[r²SCAN+D4] ikunolite (Bi4S3): net spin moment = 0.0 μB per atom
[r²SCAN+rVV10] N8 Zr7 in C2/m: net spin moment = 0.0 μB per atom
[r2SCAN] Au2 Si2 Y5 in Cmce: net spin moment = 0.0 μB per atom
[r²SCAN+rVV10] Dy2 Ga1 Sn1 in P21/m (remark: 4f moments left out): net spin moment = 0.0 μB per atom